Computed values

CsTmZnTe₃ [Cmcm], on the r2SCAN+rVV10 structure / PBE0 (remark: 4f levels left out) / computed band gap Eg 2.7 eV